Computed values

We ran r2SCAN on r2SCAN+rVV10 geometries on the adsorbed product of the step O-H* + SiHCl3 → O-SiHCl2* + HCl on amorphous SiO2 with 4.1 OH groups/nm² (surface coverage 0.69 nm⁻²) (remark: one small patch, and a learned potential made the glass; the surface is metastable, as it has a lower form; the product may have lower forms) and found that its shift of the vacuum level by the adsorbate (relative to the adsorbate-free surface) is 0.11 eV.